DFT results

With ωB97M-V//r2SCAN+rVV10, we obtain for the reaction Ge2H6 → GeH2(GeH3)* + H* (opening one of the surface's Si-O bonds) on dehydrated a-SiO2 (1.4 free OH nm⁻², strained and exposed Si) (cell footprint 1.45 nm²) (remark: r2SCAN+rVV10 missed its lab check on barriers; one patch of a glass that a learned potential made; the slab has a lower form) an activation energy from the adsorbed state of 0.67 eV and an ETS − E(separated reactants) of 0.07 eV.

Calculations on the etch step (*Si)2(*SiH)SiH + Cl2(g) → (*Si)(*SiH)SiHCl + *SiCl (Cl2 breaking the Si-Si back bond) on Si(100)-(2×1), with one H on each dimer atom (1.18 nm² cell) with RPBE//r2SCAN+rVV10 (remark: r2SCAN+rVV10 missed its lab check on barriers; a lower path may exist; other bonds change too; the saddle covers only part of the step) yield an activation barrier relative to the adsorbed state of 0.65 eV, a transition-state energy vs. reactants at infinite separation of 0.75 eV, a reverse barrier of 1.96 eV and an overall activation barrier (maximum energy increase from any state to a subsequent one) of 0.75 eV.

With ωB97M-V//r2SCAN+rVV10, we obtain for the reaction PH3(g) + H* → PH2* + H2(g) (exchange with a surface group; the two bonds swap partners) at a surface Si atom on fully strained Si0.5Ge0.5(001)-(2×1) on the Si lattice, H-covered, in-plane strain −2.0% (cell cross-section 2.36 nm² parallel to the surface) (remark: not checked against measurements; one random arrangement of the alloy) an activation barrier relative to the adsorbed state of 2.59 eV, a saddle-point energy relative to the separated reactants of 2.29 eV, an Ea,rev (from adsorbed products) of 2.55 eV and a maximum uphill energy along the full pathway through desorption, from any state to any later one of 2.59 eV.